Calculated properties

Within DFT-HSE06, kesterite-type CuInS4Zn2 is found to have a net moment of 0.00 μB/atom. Within r2SCAN+rVV10, zirconium monosulfide (ZrS) [P63/mmc, No. 194] is found to have a bulk modulus of 150 GPa. Within RPBE, the (10-10) surface of Hf3SiN2 [P63/mmc] is found to have an adsorption energy of whole N2 in RPBE of -0.54 eV. Within r2SCANh, TlTiWO5F [Ima2] is found to have an energy of formation of -2.57 eV/atom.